According to a dielectric-dependent hybrid + SOC, the β-Al$_{0.75}$In$_{0.25}$GaO$_{3}$/β-AlGaO$_{3}$ interface, coherently strained to ($\bar{2}$01)-oriented β-Ga$_{2}$O$_{3}$ has an electron barrier from β-Al$_{0.75}$In$_{0.25}$GaO$_{3}$ into β-AlGaO$_{3}$ of 0.289 eV, a theoretical energy gap of β-Al$_{0.75}$In$_{0.25}$GaO$_{3}$ of 5.53 eV and a theoretical energy gap of β-AlGaO$_{3}$ of 6.05 eV.
According to HSE06 + SOC, the ZnO/MgZnO (37.5% Mg) interface, coherently strained to (0001)-oriented ZnO has an electron barrier from ZnO into Mg$_{0.375}$Zn$_{0.625}$O of 0.509 eV, a theoretical energy gap of ZnO of 2.47 eV and a theoretical energy gap of Mg$_{0.375}$Zn$_{0.625}$O of 3.34 eV.
At the HSE06 + SOC level, the InGaAs (25% In)/MgS interface, coherently strained to (110)-oriented GaAs (remark: this method failed a lab check: barrier for electrons) shows an electron barrier from In$_{0.25}$Ga$_{0.75}$As into MgS of 0.759 eV.
At the HSE06 + SOC level, GaSb/In0.3125Ga0.6875Sb on In0.3125Ga0.6875Sb(001) shows an electron barrier from GaSb into In$_{0.3125}$Ga$_{0.6875}$Sb of -0.0829 eV, a hole barrier from GaSb into In$_{0.3125}$Ga$_{0.6875}$Sb of 0.0687 eV, a theoretical energy gap of GaSb of 0.296 eV and a theoretical energy gap of In$_{0.3125}$Ga$_{0.6875}$Sb of 0.282 eV.